DFT results

When Sc_Hf–N_O in o-hafnium oxide [Pca21] (most favourable atomic arrangement for each defect charge) is calculated with r2SCAN meta-GGA (remark: not checked against measurements), the relaxation volume (charge +2, Fermi level at the valence band top) is 3.8 Å³, the relaxation volume (charge +2, Fermi level at the conduction band bottom) is 7.4 Å³, the slope of the formation energy with tensile biaxial strain in the (001) plane (charge +2, Fermi level at the valence band top) is -77 meV/% and the slope of the formation energy with tensile strain under uniaxial stress along [100] (charge +2, Fermi level at the valence band top) is 0 meV/%.
We ran HSE06 hybrid DFT on Si_i in aluminum arsenide (in the lowest-lying minimum on its diffusion path) (remark: not checked against measurements) and found that its relaxation volume (charge +2, Fermi level at the valence band top) is 11.9 Å³ and its relaxation volume (charge +2, Fermi level at the conduction band bottom) is 5.0 Å³.
When Y_Ge–P_Ge in quartz-type germanium dioxide (most favourable atomic arrangement for each defect charge) is calculated with DD-r2SCAN (remark: not checked against measurements), the relaxation volume (charge 0) is 16.5 Å³, the slope of the formation energy with tensile biaxial strain in the (001) plane (charge 0) is -67 meV/%, the slope of the formation energy with tensile strain under uniaxial stress along [100] (charge 0, minimum over orientations) is -63 meV/% and the slope of the formation energy with tensile strain under uniaxial stress along [100] (charge 0, maximum over orientations) is 46 meV/%.
When Ta on Hf's site next to Y on Hf's site in HfZrO4 [Pc] (an ordered alloy, in its lowest form at each charge) is calculated with DD-r2SCAN (remark: not checked against measurements), the relaxation volume (charge -1, Fermi level at the valence band top) is 5.6 Å³ and the relaxation volume (charge -1, Fermi level at the conduction band bottom) is 3.4 Å³.
When Mn_Ga–Mg_Ga in gallium nitride (most favourable atomic arrangement for each defect charge) is calculated with r2SCAN meta-GGA (remark: not checked against measurements), the relaxation volume (charge -1, Fermi level at the valence band top) is 4.1 Å³, the relaxation volume (charge -1, Fermi level at the conduction band bottom) is -1.6 Å³, the slope of the formation energy with tensile biaxial strain in the (001) plane (charge -1, Fermi level at the valence band top) is -87 meV/%, the slope of the formation energy with tensile strain under uniaxial stress along [100] (charge -1, Fermi level at the valence band top, minimum over orientations) is -49 meV/% and the slope of the formation energy with tensile strain under uniaxial stress along [100] (charge -1, Fermi level at the valence band top, maximum over orientations) is -20 meV/%.
We ran DD-r2SCAN on Ti_Al–Ge_Al in aluminum nitride (most favourable atomic arrangement for each defect charge) (remark: the pair may not be bound; not checked against measurements) and found that its relaxation volume (charge +2, Fermi level at the valence band top) is 3.7 Å³, its relaxation volume (charge +2, Fermi level at the conduction band bottom) is 17.7 Å³, its slope of the formation energy with tensile biaxial strain in the (001) plane (charge +2, Fermi level at the valence band top) is 99 meV/%, its slope of the formation energy with tensile strain under uniaxial stress along [100] (charge +2, Fermi level at the valence band top, minimum over orientations) is 29 meV/% and its slope of the formation energy with tensile strain under uniaxial stress along [100] (charge +2, Fermi level at the valence band top, maximum over orientations) is 41 meV/%.
When O on C's site next to a vacancy of C in C [Fd-3m] (in its lowest form at each charge) is calculated with r2SCAN meta-GGA, the relaxation volume (charge +1, Fermi level at the valence band top) is 0.9 Å³, the relaxation volume (charge +1, Fermi level at the conduction band bottom) is 1.8 Å³, the slope of the formation energy with tensile biaxial strain in the (001) plane (charge +1, Fermi level at the valence band top, minimum over orientations) is -95 meV/%, the slope of the formation energy with tensile biaxial strain in the (001) plane (charge +1, Fermi level at the valence band top, maximum over orientations) is -23 meV/%, the slope of the formation energy with tensile strain under uniaxial stress along [110] (charge +1, Fermi level at the valence band top, minimum over orientations) is -57 meV/% and the slope of the formation energy with tensile strain under uniaxial stress along [110] (charge +1, Fermi level at the valence band top, maximum over orientations) is 34 meV/%.
When H_i–S_P in indium phosphide (most favourable atomic arrangement for each defect charge) is calculated with r2SCAN meta-GGA (remark: the pair may not be bound), the relaxation volume (charge +2, Fermi level at the valence band top) is 18.3 Å³, the relaxation volume (charge +2, Fermi level at the conduction band bottom) is 45.7 Å³, the slope of the formation energy with tensile biaxial strain in the (001) plane (charge +2, Fermi level at the valence band top, minimum over orientations) is -72 meV/%, the slope of the formation energy with tensile biaxial strain in the (001) plane (charge +2, Fermi level at the valence band top, maximum over orientations) is -70 meV/%, the slope of the formation energy with tensile strain under uniaxial stress along [110] (charge +2, Fermi level at the valence band top, minimum over orientations) is -45 meV/% and the slope of the formation energy with tensile strain under uniaxial stress along [110] (charge +2, Fermi level at the valence band top, maximum over orientations) is -25 meV/%.
When V_P–Zn_Ga in gallium phosphide (most favourable atomic arrangement for each defect charge) is calculated with r2SCAN meta-GGA (remark: not checked against measurements), the relaxation volume (charge 0) is -8.8 Å³, the slope of the formation energy with tensile biaxial strain in the (001) plane (charge 0, minimum over orientations) is 35 meV/%, the slope of the formation energy with tensile biaxial strain in the (001) plane (charge 0, maximum over orientations) is 96 meV/%, the slope of the formation energy with tensile strain under uniaxial stress along [110] (charge 0, minimum over orientations) is 6 meV/% and the slope of the formation energy with tensile strain under uniaxial stress along [110] (charge 0, maximum over orientations) is 88 meV/%.
When Zn_Si–Se_Si in silicon (most favourable atomic arrangement for each defect charge) is calculated with r2SCAN meta-GGA, the relaxation volume (charge +1, Fermi level at the valence band top) is 6.6 Å³, the relaxation volume (charge +1, Fermi level at the conduction band bottom) is 3.8 Å³, the slope of the formation energy with tensile biaxial strain in the (001) plane (charge +1, Fermi level at the valence band top, minimum over orientations) is -82 meV/%, the slope of the formation energy with tensile biaxial strain in the (001) plane (charge +1, Fermi level at the valence band top, maximum over orientations) is -34 meV/%, the slope of the formation energy with tensile strain under uniaxial stress along [110] (charge +1, Fermi level at the valence band top, minimum over orientations) is -55 meV/% and the slope of the formation energy with tensile strain under uniaxial stress along [110] (charge +1, Fermi level at the valence band top, maximum over orientations) is 8 meV/%.
We ran HSE06 hybrid DFT on Cl on O's site next to a vacancy of O in Cu2O [Pn-3m] (in its lowest form at each charge) (remark: not checked against measurements) and found that its relaxation volume (charge +1, Fermi level at the valence band top) is 2.3 Å³, its relaxation volume (charge +1, Fermi level at the conduction band bottom) is 6.2 Å³, its slope of the formation energy with tensile biaxial strain in the (001) plane (charge +1, Fermi level at the valence band top, minimum over orientations) is -6 meV/%, its slope of the formation energy with tensile biaxial strain in the (001) plane (charge +1, Fermi level at the valence band top, maximum over orientations) is -3 meV/%, its slope of the formation energy with tensile strain under uniaxial stress along [110] (charge +1, Fermi level at the valence band top, minimum over orientations) is -7 meV/% and its slope of the formation energy with tensile strain under uniaxial stress along [110] (charge +1, Fermi level at the valence band top, maximum over orientations) is 3 meV/%.
We ran DD-r2SCAN on Rh_i in alpha-alumina [R-3c] (most favourable atomic arrangement for each defect charge) (remark: not checked against measurements) and found that its relaxation volume (charge +1, Fermi level at the valence band top) is 16.5 Å³ and its relaxation volume (charge +1, Fermi level at the conduction band bottom) is 24.5 Å³.